Formula  Theory  Shortest Ir-Ir contact [Å]
Σ25 (430)[001] symmetric tilt grain boundary in fcc Ir  DFT-r2SCAN  2.37